First-principles data

the study of a defect in HSE06 (with r²SCAN's lattice and size correction) gives an As-for-Zr substitution in ZrHfSr2O6 in P21/c an As donor level below the conduction band minimum (HSE06) of 2.13 eV, an acceptor transition level of the defect above the valence band maximum (HSE06) of 3.44 eV and an ionisation energy of the defect's deepest level with respect to the nearer band edge (HSE06) of 2.13 eV.